Simulation summary

We ran hybrid DFT (HSE06) on MnFeTe4 (P2/m) and found that its computed energy gap is 0.00 eV.

When orthorhombic YMgScSe4 (Imma) is calculated with r²SCAN+rVV10, the E(VB) − E(VB−1) is 0.00 eV.